DFT results

Formula & Space group & System & Functional & Remark & Result \\
\hline
cobalt monosilicide (CoSi) & P2$_1$3 & $\mathrm{Fe_{Co}}$ & r2SCAN + defect scattering theory & not checked against measurements; only the initial slope, as a whole at.% may add far less; it's magnetic in only some functionals & residual resistivity in the dilute limit 245 μΩ cm per at.% \\
bixbyite indium(III) oxide & - & $\mathrm{Ga_{In}}$, In site with S$_6$ symmetry, neutral charge state, defect concentration 1 × 10²⁰ cm⁻³ & r2SCAN + T-matrix and Boltzmann transport & this method missed its lab check & lattice thermal conductivity at 200 K 22.3 W/(m K); lattice thermal conductivity at 400 K 9.46 W/(m K); lattice thermal conductivity at 600 K 6.26 W/(m K) \\
amorphous indium gallium oxide (In:Ga = 1:1 in atomic ratio) with interstitial oxygen & - & site with a peroxide configuration at q = 0, O–Ga = 1.90 Å and O–In = 2.43 Å on one O, O–In = 2.12 and 2.14 Å on the other & DD-PBE0 & a learned potential made the glass; not checked against measurements, and a related check on crystals missed; a single hole may be bound too weakly; one site in one model & transition level below conduction band (0/-1) 0.72 eV; transition level below conduction band (-1/-2) 1.52 eV; transition level above valence band (0/-1) 2.77 eV; transition level above valence band (-1/-2) 1.97 eV \\
amorphous multicomponent oxide with In, Ga and Zn cations in a mole ratio of 2:3:1 & - & O atom (neighbours Ga at 1.92 Å (which has 5 O), Ga at 1.94 Å (5 O), Zn at 2.03 Å (4 O), In at 2.43 Å (6 O)), melt-quench model no. 1, without defects & LAK ΔSCF on r2SCAN geometries & not checked against measurements; a learned potential made the glass & core-level O 1s binding-energy shift (relative to its element's mean in the defect-free film) -0.01 eV \\
YCo$_2$Si$_2$ & I4/mmm & - & RPBE + Boltzmann transport & the same calculation in r2SCAN missed its lab check & phonon-limited resistivity at 295 K (along a) 18.9 μΩ cm; phonon-limited resistivity at 295 K (along c) 10.4 μΩ cm; phonon-limited resistivity at 295 K (averaged over directions) 14.9 μΩ cm \\
CuCl + F⁺ + 2e⁻ channel in the electron ionization of gas-phase CuFCl & - & - & ωB97M-V//ωB97X-D3(BJ) & not checked against measurements & thermochemical threshold energy at 0 K 20.74 eV \\
fourth intermediate in the aqueous cleavage of the Si-O bond of Si(CH2SiH3)(OH)2-OSiH3 (a cluster model of a low-k film or a silane's monolayer) by HF with H3O⁺ & - & 3 further explicit waters, etchant at 1 mol/L, its parts already together, associative path; at this point: adduct & ωB97M-V/SMD//B3LYP-D4 & - & Si-O Wiberg bond order (bond to the leaving group) 0.32; intrinsic atomic orbital charge on the central Si 1.83 e; intrinsic atomic orbital charge on the leaving O -0.85 e; Si-F Wiberg bond order (new bond) 0.50 \\
(Ca, W) co-doped monoclinic Hf$_{0.5}$Zr$_{0.5}$O$_2$ (P21/c) with 6.25% Ca and 6.25% W on the cation sites & - & relaxed lattice parameters and positions (zero stress), one Hf$_{14}$Zr$_{14}$Ca$_2$W$_2$O$_{64}$ SQS, no configurational averaging & HSE06 & not checked against measurements & shortest edge of the pseudocubic cell 5.147 Å; middle edge of the pseudocubic cell 5.187 Å; longest edge of the pseudocubic cell 5.320 Å \\